Calculated properties

crystal	space group	case	functional	remark	result
Nb2Ti3Mo4	P-3m1	-	rSCAN	-	computed Eg 0.00 eV
ZrTiSe4	P2/m	-	rVV10	-	near-Fermi-level density of states (DOS, window half-width ≈ 0.2 eV) 0.211 states/eV per atom
Ti3Ru2Cu	I4/mmm	I4/mmm-ordered, unlike-pair fraction 56%	MVS	-	near-Fermi-level density of states (DOS, window half-width ≈ 0.4 eV) 0.674 states/eV per atom
Y3IrAl3SnGe	P-6	-0.75% uniaxial strain parallel to [11-20]	r²SCAN	-	mean strain normal to the load axis 0.181 %
NaLiSn2Cl6	R3	-	r²SCAN	-	second-order elastic constant C33 13.17 GPa; second-order elastic constant C44 5.77 GPa; ν (Hill average) 0.300; aggregate compressional wave velocity VP 2.473 km s⁻¹; S-wave velocity of the polycrystalline material 1.322 km s⁻¹; Debye temperature from elastic wave velocities 145.4 K
NbWMo2Se8	Imm2	-	r2SCAN+D3(BJ)	-	near-Fermi-level density of states (DOS, window half-width ≈ 0.4 eV) 0.255 states/eV per atom
Al7P2AsSb4	R3m	-	PET-MAD-S 1.6 (machine-learned potential)	-	GH 32.89 GPa; isotropic Young's modulus in the Voigt–Reuss–Hill (VRH) scheme 83.37 GPa; second-order elastic constant C11 106.5 GPa; second-order elastic constant C12 37.42 GPa; second-order elastic constant C13 31.51 GPa; second-order elastic constant C33 123.9 GPa
X2-Sc2SiO5	C2/c	under biaxial strain of +0.75% in the (001) plane	GGA-PBEsol	-	computed minimum vertical band gap 4.523 eV
pyrite-type SiN2	-	under biaxial strain of -2.4% in the (001) plane	mBJ	doubtful	hole effective mass (harmonic mean over directions) 0.727 mₑ
PdSnS	Pca21	-	BEEF-vdW	-	V/N 20.6 Å3/atom
CaIr2In2	P21/m	-	r²SCAN	-	V/N 22.1 Å3/atom
Cd4SnSe5	I4/mmm	+1.5% uniaxial strain parallel to [110]	r²SCAN	-	V/N 24.0 Å3/atom
Ba2InSnAs	P21/m	-	GAM	-	V/N 37.9 Å3/atom
CrB-type LaGa	Cmcm	-	HSE06	-	near-Fermi-level density of states (DOS, window half-width ≈ 0.2 eV) 0.579 states/eV per atom; average Fermi velocity 2.617 10⁵ m/s
Hf2NbSb	Ama2	-	PET-OMAD-S (machine-learned potential)	-	ΔEf -0.31 eV atom⁻¹
SrSiF6	R-3	-	GGA-PBEsol	-	CBM effective mass 0.58 mₑ
FeCoPd6	P4/mmm	-	PET-OMat-S (machine-learned potential)	-	ΔEf -0.03 eV atom⁻¹
SrLiAs	P63/mmc	-	MACE-MPA-0 (machine-learned potential)	-	GH 29.75 GPa; isotropic Young's modulus in the Voigt–Reuss–Hill (VRH) scheme 71.94 GPa; second-order elastic constant C11 89.87 GPa; second-order elastic constant C12 22.05 GPa; second-order elastic constant C13 23.33 GPa; second-order elastic constant C33 59.84 GPa
TaNb2MoS8	Pmm2	at 0.5 GPa	GFN1-xTB (tight binding)	doubtful: this method may have relaxed the cell to another structure than the given one	near-Fermi-level density of states (DOS, window half-width ≈ 0.4 eV) 0.684 states/eV per atom
SrCa2MoN4	Pmn21	at 4 GPa	DD-r2SCANH	-	computed minimum vertical band gap 4.218 eV
CaCuCl4	I4/mcm	-	HSE06	-	ΔEf -1.56 eV atom⁻¹
TaSiGe	P3112	-0.8% uniaxial strain parallel to [0001]	r²SCAN	-	near-Fermi-level density of states (DOS, window half-width ≈ 0.2 eV) 0.319 states/eV per atom; energy difference ΔE with respect to the unstrained lattice 1.316 meV/atom; uniaxial tensile stress (negative in compression) -3.589 GPa
Cd2PbSe2Te	P3m1	on the lattice of Cd2HgSe2Te	WC	-	hole effective mass (harmonic mean over directions) 0.460 mₑ
Ca2HgC3N6	C2/m	-	HSE06	-	computed Eg 2.74 eV